Calculated properties

formula  symmetry  system  experiment  functional  remark  result
cubic SnTi3  Pm-3m  -  -  r²SCAN+rVV10  -  net magnetization 0.99 μB/atom
monoclinic KVO2(SO4)·H2O  P2_1/c  -  -  Boltzmann equation in r²SCAN  -  mean fractional phonon linewidth ⟨Γ/ω⟩ at T = 300 K from r²SCAN 8.4 %
triclinic Lu2O5Zr  P-1  -  -  r²SCAN  -  cell volume per atom 13.1 Å3/atom
monoclinic GaAlO3  C2/m  -  -  r²SCAN, harmonic  -  lowest optical phonon frequency ω_opt(Γ) in r2SCAN (< 0 if imaginary) 131 1/cm; frequency of the top phonon branch at Γ at the r2SCAN level, ignoring LO-TO splitting 806 1/cm; lowest wavenumber of the cell-doubling phonons calculated with r2SCAN (negative if imaginary) 94 1/cm; frequency of the most unstable phonon mode from r2SCAN (negative, or 0 if all modes are stable) 0 1/cm; upper limit of the r2SCAN phonon spectrum 921 1/cm; mean phonon wavenumber at the r²SCAN level 446 1/cm
La2GaTe  Cmcm  -  -  r²SCAN+rVV10  without scattering by electrons or spins; metallic, and in good metals electrons carry most of the heat; the lattice part leaves out scattering by electrons, so may be too high  κ_lat along the a axis at 300 K from the phonon Boltzmann equation in r2SCAN 6.52 W/m-K; phonon thermal conductivity along b at 300 K from r²SCAN Boltzmann transport calculations 2.26 W/m-K; c-axis lattice thermal conductivity at 300 K from the Boltzmann transport equation with r2SCAN 6.20 W/m-K; isotope-pure κph at T = 300 K, averaged over directions (BTE, r2SCAN) 5.04 W/m-K; κL along the highest-κ direction at 300 K (r2SCAN, BTE) 6.52 W/m-K
cubic CdTe  F-43m  temperature: 300  thermal conductivity 0.06 W/(cm K) (zincblende)  Boltzmann equation in PET-MAD, on a structure that the potential relaxed and DFT didn't  -  mean phonon thermal conductivity κph at 300 K from the Peierls-Boltzmann equation with a learned interatomic potential 5.75 W/m-K; maximum directional lattice thermal conductivity κ_lat at T = 300 K (BTE with MLIP force constants) 5.75 W/m-K; lattice contribution to the thermal conductivity at 300 K, minimized over direction (Boltzmann equation, ML interatomic potential) 5.75 W/m-K; κL,avg (300 K, isotopically pure, BTE, MLIP) 5.86 W/m-K; MLIP-BTE average phonon linewidth normalized by frequency at 300 K 3.11 %; fractional contribution of the wave-like channel to κph at T = 300 K from the BTE using a machine-learning potential (MLP) 2.09 %
antifluorite Mg2Si  -  -  -  HSE  -  net magnetization 0.00 μB/atom
Tm6Ni2Pb  Immm  wavelength: 430, thickness: 10  -  r²SCAN  -  b* (yellowness/blueness) 3; metric chroma (C*) 3; solar absorptance of a flat surface 44 %; T_vis (daylight, 10 nm thick film) 27 %; hyperbolic bandwidth 0.00 eV; reflectance difference between polarizations at 430 nm 8 points
tetragonal Al3Zr5  I4/mcm  (111)-oriented surface  -  r²SCAN  -  surface energy 1.82 J/m^2
orthorhombic GeHoSi  Cmcm  -  -  r²SCAN  -  hyperbolic bandwidth 0.00 eV; metric chroma (C*) 3; CIE 1976 lightness (L*) 76; a* (CIE 1976 L*a*b*) 3; b* (yellowness/blueness) 1; minimum plasma frequency over polarization directions 2.93 eV
ZnBe2Se3  Cc  -  -  Boltzmann equation in r²SCAN  -  wave-like tunneling fraction of the lattice thermal conductivity at 300 K from the Boltzmann transport equation with r2SCAN 0.63 %; highest-to-lowest directional ratio of lattice thermal conductivity κl at 300 K obtained by solving the BTE with r2SCAN force constants 1.16; lattice contribution to the thermal conductivity along the least conducting axis at 300 K, calculated by solving the BTE with the r²SCAN functional 17.52 W/m-K; ⟨Γ/ω⟩ (phonon BTE, r2SCAN, 300 K) 0.55 %; Tr(κL)/3 at 300 K from DFT (r2SCAN) and the Boltzmann transport equation 19.27 W/m-K; mean phonon thermal conductivity κph at 300 K and 20 nm grain size calculated with the r2SCAN functional 3.51 W/m-K
Hf2NbC3  Immm  (130) surface  -  r²SCAN  -  work function Φ 3.55 eV